First-principles data

RuGa [R-3m, no. 166] by DFT (LDA) => calculated energy band gap 0.00 eV
ordered GaSb<sub>0.25</sub>As<sub>0.75</sub> [P-43m, no. 215] by DFT (r2SCAN) => calculated energy band gap 0.48 eV; vs experimental value: GaSb0.25As0.75 (alloy, F-43m): band gap = 1.08 eV (film, 300 K, photoemission)
HfSiC<sub>2</sub> [P-4m2, no. 115], lattice parameters set to GeSiC<sub>2</sub> values by SCAN => calculated energy band gap 0.00 eV
nickel disilicide (NiSi<sub>2</sub>) [Fm-3m, no. 225], at 8 gigapascals by DFT (PBE) => calculated energy band gap 0.00 eV